Relaxed structures from a DFT study of the gas-phase oxidative addition Ru(CH3)Cp(CO) + CH3OH → RuH(CH3O)(CH3)Cp(CO)

They can include metastable forms and fragments. Learned potentials proposed many of the starting structures.

A free molecule (8 C, 12 H, 2 O and 1 Ru atoms, singlet), relaxed in ωB97X-D3(BJ):
23
pbc="F F F"
Ru -0.318 0.252 -0.23
C -2.204 -0.704 -0.119
H -2.98 -0.056 0.311
H -2.554 -1.082 -1.092
H -2.021 -1.537 0.573
C 0.401 0.237 2.619
H -0.006 1.237 2.879
H 1.459 0.391 2.311
H 0.417 -0.359 3.552
O -0.365 -0.446 1.672
C 1.609 -1.003 -0.352
H 1.964 -1.554 0.518
C 0.66 -1.489 -1.293
H 0.224 -2.486 -1.309
C 0.372 -0.421 -2.197
H -0.3 -0.471 -3.053
C 1.144 0.722 -1.797
H 1.168 1.684 -2.306
C 1.924 0.348 -0.655
H 2.626 0.982 -0.116
C -0.761 1.932 0.445
O -1.038 2.981 0.808
H -1.419 0.84 -1.166

The reactants' complex (8 C, 12 H, 2 O and 1 Ru atoms, singlet), relaxed in ωB97X-D3(BJ):
23
pbc="F F F"
Ru 0.044 0.196 -0.232
C 2.138 0.004 -0.338
H 2.477 -1.047 -0.479
H 2.591 0.564 -1.172
H 2.603 0.37 0.595
C -1.848 1.427 -0.125
H -2.773 1.194 -0.652
C -0.736 2.183 -0.651
H -0.689 2.657 -1.631
C 0.25 2.288 0.376
H 1.201 2.811 0.289
C -0.207 1.558 1.513
H 0.31 1.452 2.465
C -1.504 1.023 1.183
H -2.117 0.403 1.838
C -0.057 -0.455 -1.955
O -0.141 -0.785 -3.06
C -0.571 -2.835 0.26
H -1.617 -2.524 0.366
H -0.366 -3.046 -0.802
H -0.387 -3.735 0.869
O 0.231 -1.748 0.733
H 1.168 -1.956 0.61
